Q: What does r2SCAN give for tetragonal CrCo5As (chromium cobalt arsenide) (space group P4/mmm, No. 123)?
A: The atomic volume is 12.0 Å³ per atom.